Simulation summary

- (11-20)-oriented hexagonal CoPd surface (P-6m2), t_film = 5.3 Å: HSE12s computed band gap 0.00 eV [observed: bulk Pd0.5Co0.5 (alloy): band gap = 0 eV (metallic, no gap)]
- tetragonal FeIn2S4 (I-42m): r2SCAN maximum spin magnetic moment on a single atom 3.382 μ_B